Calculated properties

When the reaction Hf(MeCp)2Me(OMe) → C14H19HfO* + H* (by C-H scission; Hf(MeCp)2Me(OMe) = methoxo(methyl)bis(methylcyclopentadienyl)hafnium) at a full inhibitor layer of aniline (bound by aniline → C6H6N* + ½ H2; 1.9 per nm²) on clean Ru(0001) (1.57 nm² slab cell, gas phase at 10 Pa) is calculated with transition-state theory on optB88-vdW//r2SCAN+rVV10 (remark: not checked against measurements; assumes that the H is carried off; with estimated vibrations), the log10 of the net turnover frequency in s⁻¹ at 150 °C, neglecting competing reactions is 2.1, the log10 of the net turnover frequency in s⁻¹ at 250 °C, neglecting competing reactions is 0.8 and the log10 of the net turnover frequency in s⁻¹ at 350 °C, neglecting competing reactions is 0.0.